Formula, Symmetry, Case, Method, Remark, Result
the reaction Al(CH3)3Cl* → Al(CH3)2Cl* + CH3* on Al/Rh-terminated RhAl(110), -, -, harmonic transition-state theory on optB88-vdW//rev-vdW-DF2, the same calculation in rev-vdW-DF2 missed its lab check on barriers; a pose with a barely broken bond is lower, log10 of the forward rate constant in s⁻¹ at 200 °C 11.4; log10 of the forward rate constant in s⁻¹ at 300 °C 11.6; log10 of the forward rate constant in s⁻¹ at 400 °C 11.7
a-InGaZnO4 cooled at a rate of 270 × 10¹² K/s, -, nearest metal to an H on metal at an O vacancy holding one H (charge +1), LAK ΔSCF on r²SCAN geometries, "not checked against measurements; a learned potential made the glass; without the cell's charged background, about 0.2 eV higher per unit of positive charge; some sites include a lasting rearrangement of the glass", "average Ga 2p binding energy shift for 14 sites occupied by Ga, with respect to the Ga average in the defect-free film 0.03 eV; min. ΔBE(Ga 2p) (14 Ga sites, vs. mean Ga BE of the defect-free film) -0.79 eV; Ga 2p core-level shift (CLS) from the mean Ga 2p BE of the defect-free film, maximum across the 14 sites that are Ga 0.70 eV; mean Ga 2p binding-energy shift of the 9 sites coordinated by 3 O and 1 H, referenced to the mean for Ga in the defect-free film -0.08 eV; mean Ga 2p binding-energy shift of the 4 sites coordinated by 4 O and 1 H, referenced to the mean for Ga in the defect-free film 0.32 eV; average Zn 2p binding energy shift for 8 sites occupied by Zn, with respect to the Zn average in the defect-free film 0.23 eV"
MgF2 (110), -, "reaction Mg(NMe2)* + F* → Mg vacancy + MgF(NMe2)(g) at a top Mg atom (originally bonded to 5 F), periodic surface cell, 1.58 nm² in area", ωB97M-V//r²SCAN+rVV10, not checked against measurements, desorption energy (E_des) of the etch product 4.96 eV
an adlayer of CH3C on Al/Ni-terminated NiAl(110), -, 0.94 nm² cell, r²SCAN+rVV10//rev-vdW-DF2, not checked against measurements, mean energy of formation per adsorbate from CH4(g) and H2(g) at 1.1 per nm² 2.25 eV; mean energy of formation per adsorbate from CH4(g) and H2(g) at 2.1 per nm² 2.28 eV; mean energy of formation per adsorbate from CH4(g) and H2(g) at 3.2 per nm² 2.31 eV; mean energy of formation per adsorbate from CH4(g) and H2(g) at 4.3 per nm² 2.35 eV; mean energy of formation per adsorbate from CH4(g) and H2(g) at 5.3 per nm² 2.33 eV; mean energy of formation per adsorbate from CH4(g) and H2(g) at 6.4 per nm² 2.34 eV
Ti(C6H6)(NH2)(ads) → Ti(NH2)(ads) + C6H6(ads) on mixed-terminated (N/Ti) TiN(100), -, -, r²SCAN+rVV10//rev-vdW-DF2, the same calculation in rev-vdW-DF2 missed its lab check, activation energy from the adsorbed reactant 1.80 eV
gas-phase protolysis Rh(C2H4)2(acac) + HCl → Rh(C2H4)2Cl + Hacac, -, "Hacac: acetylacetone (enol), acac: acetylacetonate", ωB97M-V//ωB97X-D3(BJ), this method missed its lab check on transition metals' reaction enthalpies, enthalpy of reaction at 298 K 57.6 kJ/mol; reaction Gibbs energy ΔrG at 100 °C and 1 bar 36.3 kJ/mol; reaction Gibbs energy ΔrG at 200 °C and 1 bar 30.5 kJ/mol; reaction Gibbs energy ΔrG at 300 °C and 1 bar 24.8 kJ/mol; reaction Gibbs energy ΔrG at 400 °C and 1 bar 19.2 kJ/mol
"hydroxylated monoclinic HfO2(-111), with 2.3 terminal OH and 2.3 bridging OH per nm²", -, "surface O atom (bonded to H and Hf, and to In of the adsorbate; 0.1 Å above the adsorbate-free surface's top heavy atom) beside intact adsorbed InMe3, coverage 0.76 per nm²", r²SCAN ΔSCF on r²SCAN+rVV10 geometries, "its lab check passed, but had no case like this", O 1s core-electron binding energy (CEBE) from the adsorbate-free substrate's vacuum level on a scale anchored to one measured line 536.45 eV; O 1s CLS relative to the substrate component 1.25 eV; initial-state component of the O 1s binding energy shift with respect to the substrate line 0.27 eV; screening component of the substrate-referenced oxygen 1s binding-energy shift 0.98 eV
gas-phase reaction V(NHMe)4 → VH(NHMe)3 + HN=CH2, -, -, r²SCAN-D4//PBE0-D3(BJ), not checked against measurements, reaction enthalpy at 298 K 215.5 kJ/mol
"amorphous multicomponent oxide with In, Ga and Zn cations in a mole ratio of 2:1:3", -, hydroxyl's H at interstitial H (charge -1; with two electrons trapped on metals), HSE06 on r²SCAN geometries, "such values missed their lab check, which had only other elements; a learned potential made the glass; most sites may ionize in a larger cell; most sites include a lasting rearrangement of the glass; most sites are probably less stable than at charge +1", "magnitude of the ²H NQCC C_Q, 8-site average 0.202 MHz; magnitude of the ²H NQCC C_Q, lowest of 8 sites 0.089 MHz; unsigned quadrupolar coupling C_Q of the ²H nucleus, greatest value among 8 sites 0.285 MHz; standard deviation (1σ) of the magnitude of the ²H quadrupolar coupling constant C_Q over 8 sites 0.082 MHz"
zinc-blende GaP, F-43m, "W on Ga's site, charge -1, no free-carrier scattering, 1e20 defects/cm³", HSE06 (partly with r²SCAN force constants) + T-matrix and Boltzmann transport, "the same calculation in r2SCAN missed its lab check on dopants that give free carriers; the defect's scattering is probably a little low; from a small supercell, whose images affect the defect strongly", mean defect-induced phonon scattering rate at 0.5 THz 0.026 ns⁻¹; mean defect-induced phonon scattering rate at 1 THz 0.48 ns⁻¹; mean defect-induced phonon scattering rate at 1.5 THz 3.3 ns⁻¹; mean defect-induced phonon scattering rate at 2 THz 21 ns⁻¹; mean defect-induced phonon scattering rate at 3 THz 60 ns⁻¹
a single Mo adatom on Co(0001) with Al in a quarter of its top layer, -, -, RPBE, the same calculation in r2SCAN+rVV10 missed its lab check on metal adatoms; the added element's arrangement is assumed, "adatom adsorption energy, E_ads = E(slab+atom) − E(slab) − E(atom) -3.661 eV"
gaseous CuH(acac), -, name: (acetylacetonato)hydridocopper, ωB97X-D3(BJ), -, Cu–H distance (center to ligand) 1.499 Å; shortest distance from the central copper atom to a ligand oxygen atom 1.893 Å; longest centre–ligand distance r_max(Cu–O) 1.929 Å; smallest H–Cu–O bond angle 101 deg; maximum H–Cu–O valence angle 162 deg; O-Cu-O bond angle 97 deg